Computed values

With transition-state theory on r2SCAN+rVV10, we obtain for the reaction O-[C3H9Si]* + Si(OH)(OtBu)3 → O-Si(OtBu)3* + [C3H9Si]OH (Si(OH)(OtBu)3 = tris(tert-butoxy)(hydroxy)silane) at a full inhibitor layer of (dimethylamino)trimethylsilane (bound by SiMe3(NMe2) + H* → SiC3H9* + C2H7N; 2.8 per nm²) on amorphous SiO₂ with 4.1 OH/nm² (lateral cell area 1.45 nm², under 10 Pa of gas) (remark: not checked against measurements; from a constrained structure, not a true saddle; one patch of a glass that a learned potential made; the slab has a lower form; with estimated vibrations) a log10(A / s⁻¹) for the reaction from the adsorbed state at 250 °C of 12.5 and a log10 k_fwd (k_fwd in s⁻¹, adsorbed reactant) at 250 °C of -22.0.

With transition-state theory on rev-vdW-DF2//r2SCAN+rVV10, we obtain for the reaction O-H* + InCp → O-In* + CpH (InCp = (cyclopentadienyl)indium) on amorphous HfO2 with 6.7 OH per nm² (1.19 nm² cell, gas at 10 Pa) (remark: this method missed its lab check on sticking probabilities; one patch of a glass that a learned potential made) a base-10 logarithm of the per-site net rate in s⁻¹ at 150 °C, assuming no competing reactions of 0.7, a base-10 logarithm of the per-site net rate in s⁻¹ at 250 °C, assuming no competing reactions of 0.5, a base-10 logarithm of the per-site net rate in s⁻¹ at 350 °C, assuming no competing reactions of 0.5 and a base-10 logarithm of the per-site net rate in s⁻¹ at 450 °C, assuming no competing reactions of 0.4.

With transition-state theory on rev-vdW-DF2//r2SCAN+rVV10, we obtain for tetrakis(dimethylamido)hafnium adsorbed on a full inhibitor layer of 1,3-diisopropylimidazol-2-ylidene (bound by IiPr → IiPr*; 1.3 per nm²) on clean (111) surface of copper (1.48 nm² periodic slab model) (remark: not checked against measurements; with estimated vibrations) a log10(k_des/s⁻¹) for molecular desorption at 150 °C of 11.8.

Calculations on the reaction WOCl4 → WOCl3* + Cl* at a full inhibitor layer of butanethiol (bound by BuSH → C4H9S* + ½ H2; 5.6 per nm²), less one molecule per cell, on bare TiN(100) (1.78 nm² cell, gas at 10 Pa) with transition-state theory on rev-vdW-DF2//r2SCAN+rVV10 (remark: not checked against measurements; a product has no bond to the surface, and might desorb; other bonds change too; the adsorbed precursor is ionized, so this holds only at about one per cell; the inhibitors move aside, over an unknown barrier; the product can fall back, so it assumes a further step that takes 1 s; the reference layer relaxed to a lower form; the top may be a constrained point on the way into the layer; with estimated vibrations) yield a base-10 logarithm of the per-site net rate in s⁻¹ at 250 °C, assuming no competing reactions of -12.6, a base-10 logarithm of the per-site net rate in s⁻¹ at 400 °C, assuming no competing reactions of -12.9 and a base-10 logarithm of the per-site net rate in s⁻¹ at 550 °C, assuming no competing reactions of -13.2.

Calculations on H2 adsorbed on a full inhibitor layer of diethyl sulfide (bound by Et2S → C2H5S* + C2H5*; 2.7 per nm²) on clean (110) surface of tungsten (1.48 nm² periodic slab model) with transition-state theory on optB88-vdW//r2SCAN+rVV10 (remark: r2SCAN+rVV10 missed its lab check on layers' densities and losses; the reference surface relaxed to a lower form) yield a log10(k_des/s⁻¹) for molecular desorption at 150 °C of 11.1, a log10(k_des/s⁻¹) for molecular desorption at 250 °C of 11.0, a log10(k_des/s⁻¹) for molecular desorption at 350 °C of 11.0 and a log10(k_des/s⁻¹) for molecular desorption at 450 °C of 10.9.

With transition-state theory on optB88-vdW//r2SCAN+rVV10, we obtain for the reaction N-H* + Ru(EtCp)2 → N-Ru(EtCp)* + EtCpH (Ru(EtCp)2 = bis(ethylcyclopentadienyl)ruthenium) on amorphous Si₃N₄ slab terminated by F (4.3 per nm²) and NH (4.3 per nm²) (lateral cell area 1.16 nm², under 10 Pa of gas) (remark: r2SCAN+rVV10 missed its lab check on sticking probabilities; its edge-sharing tetrahedra may be unusually reactive; one patch of a glass that a learned potential made; the slab has a lower form) a log10 kr (reverse reaction, kr in s⁻¹) at 250 °C of 5.1.

With r2SCAN+rVV10, we obtain for the reaction Ru(EtCp)2 → C14H17Ru* + H* (by C-H scission, on the surface's metal atoms; Ru(EtCp)2 = bis(ethylcyclopentadienyl)ruthenium) at a full inhibitor layer of butanethiol (bound by BuSH → C4H9S* + ½ H2; 5.7 per nm²), less one molecule per cell, on ruthenium (0001) surface with an ordered (2×2) oxygen adlayer in hcp hollows at 1/4 monolayer coverage (1.76 nm² periodic slab model) (remark: an unconfirmed saddle; the reference layer relaxed to a lower form) a r‡(C–H) for the reacting atoms of 1.70 angstrom, a r‡(H–Ru) for the reacting atoms of 2.14 angstrom and a r‡(C–Ru) for the reacting atoms of 2.33 angstrom.

Calculations on the reaction [C6H5N]H* + MoO2Cl2 → [C6H5N]MoOCl2(OH)* at a full inhibitor layer of aniline (bound by aniline + OH* → C6H6N* + H2O; 3.6 per nm²) on (0001) surface of wurtzite CoO bearing 5.7 bridging OH groups per square nanometre, representing cobalt native oxide (1.40 nm² periodic slab model) with r2SCAN+rVV10 (remark: not checked against measurements; an unconfirmed saddle; its electronic state is in doubt) yield a ΔETS (vs. separated reactants) of 0.06 eV and an activation barrier from the adsorbed state of 2.01 eV.

With transition-state theory on rev-vdW-DF2//r2SCAN+rVV10, we obtain for the reaction [C4H12NSi]* + Ru(tmm)(CO)3 → [C4H12NSi]Ru(tmm)(CO)2* + CO (Ru(tmm)(CO)3 = tricarbonyl(trimethylenemethane)ruthenium) at a full inhibitor layer of bis(dimethylamino)dimethylsilane (bound by SiMe2(NMe2)2 + H* → SiC4H12N* + C2H7N; 2.0 per nm²), less one molecule per cell, on amorphous MoO₃ with 4.1 OH/nm² (model of the native oxide on Mo) (lateral cell area 1.46 nm², under 10 Pa of gas) (remark: not checked against measurements; from a constrained structure, not a true saddle; its electronic state is in doubt; one patch of a glass that a learned potential made; with estimated vibrations) a base-10 logarithm of the per-site net rate in s⁻¹ at 150 °C, assuming no competing reactions of -15.2, a base-10 logarithm of the per-site net rate in s⁻¹ at 250 °C, assuming no competing reactions of -12.6 and a base-10 logarithm of the per-site net rate in s⁻¹ at 350 °C, assuming no competing reactions of -10.8.